When a free-standing (100) film of 6 cation layers cut from polar orthorhombic (Pca21) HfO2 (polar axis c, with 1 × (O added as a peroxide) on each face per 25 Å² cell) is calculated with r2SCAN+rVV10 (remark: not checked against measurements; the k-mesh can miss a band edge), the ionisation energy (mean of both faces) is 7.43 eV, the electron affinity (mean of both faces) is 2.88 eV and the calculated band gap (counting any surface states) is 4.56 eV.

We ran a mean-field microkinetic model on RPBE//rev-vdW-DF2 (worse than guessing on published processes) on thermal ALD of iridium on Ir(111) from (1,5-cyclooctadiene)(cyclopentadienyl)iridium and NH3 (doses: 10 Pa for 2 s then 100 Pa for 10 s, with 5 s purges, cod: 1,5-cyclooctadiene) (remark: this model missed its lab check; the model has no sink for the precursor's carbon, so any that stays limits growth; no growth of Ir; that may be false, as this functional puts deposition too far uphill) and found that its net Ir growth per cycle (100 °C) is 0.00 atoms/nm², its net Ir growth per cycle (200 °C) is 0.00 atoms/nm², its net Ir growth per cycle (300 °C) is 0.00 atoms/nm² and its net Ir growth per cycle (400 °C) is 0.00 atoms/nm².

We ran r2SCAN+rVV10 on the reaction BCl3(g) + H* → BCl2* + HCl(g) (exchange with a surface group; the two bonds swap partners) at a surface Ge atom on H/Ge(110) (1.36 nm² cell) and found that its B-Ge distance at the transition state (a bond that the reaction forms) is 2.26 Å, its Cl-H distance at the transition state (a bond that the reaction forms) is 1.56 Å, its Ge-H distance at the transition state (a bond that the reaction breaks) is 2.04 Å, its B-Cl distance at the transition state (a bond that the reaction breaks) is 2.37 Å and its lower bound on the transition state's imaginary frequency is 688 cm-1.

We ran r2SCAN+rVV10 on isopropoxodimethylaluminium adsorbed on a full inhibitor layer of acetic acid (bound by AcOH → C2H3O2* + ½ H2; 7.4 per nm²), less one molecule per cell, on pristine W(110) (1.48 nm² cell) (remark: a better pose may have been missed; the adsorbed precursor has a lower state, perhaps behind a barrier) and found that its shortest distance from the molecule's Al to an inhibitor's H is 2.75 Å, its height of the precursor's Al above the undisturbed layer's top heavy atom is 3.1 Å and its net Bader charge of the adsorbed molecule is 0.00 e.

When a V atom occupying the molybdenum site next to adsorbed atomic hydrogen in a single 2H-MoS2 layer in vacuum is calculated with r2SCAN+rVV10 (remark: such values missed their lab check), the transition level above valence band (+1/0) is -0.27 eV, the transition level below conduction band (+1/0) is 2.04 eV, the transition level relative to the vacuum level (+1/0) is -6.43 eV, the transition level above valence band (0/-1) is 2.05 eV, the transition level below conduction band (0/-1) is -0.28 eV and the transition level relative to the vacuum level (0/-1) is -4.11 eV.

We ran ωB97M-V//ωB97X-D3(BJ) on the gas-phase dissociation MgCp(NHMe)⁺ → Mg(NHMe) + Cp⁺ (remark: not checked against measurements) and found that its dissociation energy at 0 K is 4.62 eV.

We ran r2SCAN meta-GGA on the Sc vacancy on Al/Sc-terminated C15 Al2Sc(110) (ideal cut, lowest-energy termination) (remark: not checked against measurements; uses lower magnetic states in which it wasn't relaxed; this ideal face wouldn't be stable in equilibrium) and found that its Vineyard attempt frequency (along [-110]) is 15 THz and its magnitude of the saddle's imaginary frequency (along [-110]) is 3.0 THz.

We ran optB88-vdW//rev-vdW-DF2 on the (130) surface of ZrSi2 (space group Cmcm) (outer planes as cut: Si/Si/ZrSi/Si at depths of 0.0/1.5/1.7/2.7 Å, axes: 3.7 × 14.8 × 3.7 Å) (remark: not checked against measurements; the surface reconstructs far from this termination) and found that its work function is 4.47 eV. In experiments on ZrSi2 (Cmcm), the work function is 3.9 eV.

When the reaction Ru(tmm)(CO)3 → Ru(tmm)(CO)2* + CO* (Ru(tmm)(CO)3 = tricarbonyl(trimethylenemethane)ruthenium) at a full inhibitor layer of butylphosphonic acid (bound by BuPO3H2 → PC4H10O3* + ½ H2; 5.9 per nm²) on pristine Mo(110) (1.54 nm² cell) is calculated with r2SCAN+rVV10 (remark: not checked against measurements; a surface atom is drawn up, over an unknown barrier; from a constrained structure, not a true saddle; its electronic state is in doubt; the inhibitors move aside, over an unknown barrier), the transition-state energy (relative to the separated reactants) is 9.64 eV, the activation barrier (from the adsorbed state) is 10.01 eV and the shift of the transition-state energy by the inhibitor (inhibited less uninhibited surface, each at its best site) is 14.99 eV.

When an O atom (bonded to 1 In and 2 Ga; 3.10 Å from the defect) at interstitial H (charge -1; as H on metal; nearest metals In at 1.9 Å, In at 2.0 Å, Zn at 2.5 Å, Ga at 2.7 Å and Zn at 3.1 Å) in amorphous multicomponent oxide with In, Ga and Zn cations in a mole ratio of 2:2:1 is calculated with r2SCAN meta-GGA (remark: not checked against measurements; a learned potential made the glass; usually not the lowest form at this charge; includes a lasting rearrangement of the glass; without the cell's charged background, about 0.2 eV higher per unit of positive charge; with the core hole its sign may differ), the initial-state O 1s binding-energy shift (relative to its element's mean in the defect-free film) is 0.21 eV and the initial-state O 1s binding-energy shift (relative to the same atom without the defect) is 0.13 eV.

We ran r2SCAN meta-GGA on an O atom (bonded to 2 In and 1 Ga; 3.87 Å from the defect) at an O vacancy (charge 0; the missing O was bonded to 2 In and 1 Ga; nearest metals In at 1.9 Å, In at 1.9 Å, Ga at 3.0 Å, In at 3.1 Å and Ga at 3.5 Å) in amorphous InGaZnO4 (a-InGaZnO4) (remark: not checked against measurements; a learned potential made the glass; with the core hole its sign may differ) and found that its initial-state O 1s binding-energy shift (relative to its element's mean in the defect-free film) is -0.05 eV and its initial-state O 1s binding-energy shift (relative to the same atom without the defect) is 0.15 eV.

We ran DFT (PBEsol) on the band of the Mo-O stretch of OH bonded to Mo (one mode per cell) at the reacting site after the step O-MoCl4* + H2O + H2O → O-MoCl3(OH)* + HCl + H2O (earlier: MoCl5 binds at O-H and loses Cl as HCl) on (101)-oriented alpha-cristobalite SiO2 with 4.9 Q3 Si-OH surface sites per nm² (1.6 nm² cell) (remark: the product may have lower forms) and found that its mean length of the stretching bonds is 1.870 Å.

When the reaction Ru(Cp)* + H* → Ru* + CpH* on Ru(0001) is calculated with RPBE//rev-vdW-DF2 (remark: the saddle is only one stage's, and another may be higher; DFT didn't follow the whole path), the activation barrier from the separately adsorbed reactants is 2.26 eV.

When the displacement of 2 H2O from [Zn(H2O)6]²⁺(aq) by C2H7NO(aq) to form [Zn(C2H7NO)(H2O)4]²⁺(aq) (ligand, in any protonation state: ethanolamine) is calculated with LC-ωPBE-D3(BJ)/SMD//B3LYP-D4 with no outer waters (remark: the same calculation in ωB97M-V/SMD missed its lab check; the method's mean absolute error on like measurements is 8.8 log units), the log10 of the binding constant at 25 °C is 8.2.

When the P–Tl pair (neutral atoms, isolated) (lowest electronic state found, relative to the separate atoms) is calculated with scalar-relativistic CCSD(T) (remark: not checked against measurements; lacks spin-orbit coupling, which matters here), the interaction energy (1 Å apart) is 140.7 eV, the interaction energy (1.1 Å apart) is 89.81 eV, the interaction energy (1.2 Å apart) is 58.21 eV, the interaction energy (1.3 Å apart) is 37.96 eV, the interaction energy (1.4 Å apart) is 24.63 eV and the interaction energy (1.5 Å apart) is 15.72 eV.

We ran CCSD(T)//ωB97X-D3(BJ) on dissociative electron ionisation of an isolated VOCl3 molecule giving neutral VOCl2, Cl⁺ and 2 outgoing electrons (remark: not checked against measurements; some of this molecule's thresholds have a large triples correction) and found that its thermochemical threshold energy at 0 K is 16.37 eV.